Calculated properties

ωB97M-V/SMD//B3LYP-D4 predicts that the aqueous Si(OH)₃-Cl + H2O reaction (Si–Cl cleavage assisted by HF) (3 further explicit waters, etchant at 1 mol/L, direct path with no adduct) (remark: this method missed its lab check) has a gas-phase electronic part of the Gibbs energy barrier at 25 °C of -17.0 kJ/mol, a continuum solvation part of the Gibbs energy barrier at 25 °C of 4.3 kJ/mol, a zero-point part of the Gibbs energy barrier at 25 °C of 8.9 kJ/mol, a thermal enthalpy part of the Gibbs energy barrier at 25 °C of -1.8 kJ/mol and an entropic (-TΔS) part of the Gibbs energy barrier at 25 °C of 56.9 kJ/mol.

HSE06 predicts that the (Zn(Si)–Ge(Si)) defect complex in diamond cubic Si (charge +1, spin 3/2, about C3v symmetry) (remark: the ground state is unsure; probably depends on the cell's size; sensitive to the k-mesh) has a net spin on all the Ge atoms of 0.26 electrons, a net spin on all the Si atoms of 2.39 electrons and a net spin on all the Zn atoms of 0.35 electrons.